First-principles data

With ωB97M-V without VV10//ωB97X-D3(BJ), we obtain for gaseous SiCl3(hmds) (name: (bis(trimethylsilyl)amino)trichlorosilane) (remark: not checked against measurements) an isotropic static electronic polarizability of 27.9 Å³.

Calculations on gaseous Mg(EtCp)(OH) (name: (ethylcyclopentadienyl)(hydroxo)magnesium) with ωB97M-V without VV10//ωB97X-D3(BJ) (remark: not checked against measurements) yield an isotropic static electronic polarizability of 15.1 Å³.